Computed values

r2SCAN+rVV10 gives Mo(CO)6 adsorbed on a full inhibitor layer of butanal (bound by butanal → C4H7O* + ½ H2; 5.9 per nm²) on bare Mo(110) (1.54 nm² cell) a closest O···H contact, O of the molecule to H of an inhibitor of 2.68 Å, a vertical distance of the precursor's Mo above the undisturbed layer's highest heavy atom of 2.4 Å and a total Bader charge of the adsorbed molecule of -0.02 e.

r2SCAN+rVV10 predicts that tricarbonyl(trimethylenemethane)ruthenium adsorbed on a full inhibitor layer of hexanethiol (bound by HexSH → C6H13S* + ½ H2; 6.1 per nm²) on clean (111) surface of copper (surface cell area 1.48 nm²) has a closest O···H contact, O of the molecule to H of an inhibitor of 2.71 Å, a vertical distance of the precursor's Ru above the undisturbed layer's highest heavy atom of 4.0 Å and a total Bader charge of the adsorbed molecule of -0.01 e.

r2SCAN+rVV10 gives (cyclopentadienyl)trimethoxohafnium adsorbed on a full inhibitor layer of acetic acid (bound by AcOH → C2H3O2* + ½ H2; 7.4 per nm²), less one molecule per cell, on clean (110) surface of tungsten (surface cell area 1.48 nm²) a closest O···H contact, O of the molecule to H of an inhibitor of 2.25 Å, a vertical distance of the precursor's Hf above the undisturbed layer's highest heavy atom of 2.8 Å and a total Bader charge of the adsorbed molecule of 0.01 e.